DFT results

monoclinic Pt6Si3Ge (space group C2/m) | PBEsol | average distance from Ge to its 7 nearest neighbors 2.610 Å | average distance from Si to its 7 nearest neighbors 2.514 Å
Pt6SiGe3 (space group C2/m) | PBEsol | average distance from Ge to its 7 nearest neighbors 2.569 Å | average distance from Si to its 7 nearest neighbors 2.558 Å